Relaxed structures from a DFT study of the gas-phase protolysis SiF(OCH3)3 + CH3OH → Si(OCH3)4 + HF

They can include metastable forms and fragments. Learned potentials proposed many of the starting structures.

The products' complex (4 C, 1 F, 13 H, 4 O and 1 Si atoms, singlet), relaxed in ωB97X-D3(BJ):
23
pbc="F F F"
C -1.546 0.036 -2.49
H -1.96 -0.98 -2.387
H -0.663 -0.006 -3.15
H -2.302 0.687 -2.952
O -1.209 0.578 -1.22
Si -0.124 -0.114 -0.231
F 1.863 1.2 2.615
O 1.415 -0.023 -0.728
C 2.133 1.199 -0.872
H 1.532 1.954 -1.406
H 2.422 1.596 0.114
H 3.042 0.993 -1.456
O -0.514 -1.68 -0.059
C 0.319 -2.602 0.634
H 0.49 -2.278 1.675
H -0.186 -3.579 0.645
H 1.294 -2.704 0.132
C -1.478 0.95 1.834
H -2.122 1.574 1.197
H -1.281 1.472 2.782
H -1.989 -0.003 2.045
O -0.223 0.717 1.191
H 1.088 1.014 2.088
